First-principles data

[hybrid DFT (HSE06)] interstitial H near the interface of SiO2 on relaxed Si0.25Ge0.75(001), 1.2 Å into the amorphous SiO2 from interface 2, bonded to 1 Ge at charge +1, bonded to 1 Si at charge -1 (remark: one site in one model; shallow levels aren't counted; its rebonding leaves an atom further out short of a bond; its depth differs with its charge): stable charge with the Fermi level at the VBM of Si0.25Ge0.75 = 1 e, stable charge with the Fermi level at the CBM of Si0.25Ge0.75 = -1 e